r²SCAN gives Ba3In2Sn4 (space group C2/m) a Drude plasma frequency of 1.23 eV, a Fermi velocity vF (rms) of 3.89 ×10⁵ m/s, a resistivity–mean free path product (ρλ) of 135 ×10⁻¹⁶ Ω m², an ωp,min of 0.90 eV, a max. plasma freq. of 1.45 eV and a ρ0λ along the best axis of 105 ×10⁻¹⁶ Ω m².

r²SCAN gives Y2PdIn (space group P4/mmm) a Drude plasma frequency of 4.38 eV, a Fermi velocity vF (rms) of 6.01 ×10⁵ m/s, a resistivity–mean free path product (ρλ) of 16.0 ×10⁻¹⁶ Ω m², an ωp,min of 4.30 eV, a max. plasma freq. of 4.54 eV and a ρ0λ along the best axis of 14.0 ×10⁻¹⁶ Ω m².

r²SCAN predicts that Hf2TiAlC (space group P4/mmm, #123) has a Drude plasma frequency of 3.10 eV, a Fermi velocity vF (rms) of 3.17 ×10⁵ m/s, a resistivity–mean free path product (ρλ) of 18.2 ×10⁻¹⁶ Ω m², an ωp,min of 3.05 eV, a max. plasma freq. of 3.12 eV and a ρ0λ along the best axis of 17.3 ×10⁻¹⁶ Ω m².

r²SCAN gives Na4NpTa3N8 (space group R-3m) a Drude plasma frequency of 1.66 eV, a Fermi velocity vF (rms) of 2.68 ×10⁵ m/s, a resistivity–mean free path product (ρλ) of 53.1 ×10⁻¹⁶ Ω m², an ωp,min of 0.26 eV, a max. plasma freq. of 2.02 eV and a ρ0λ along the best axis of 35.9 ×10⁻¹⁶ Ω m².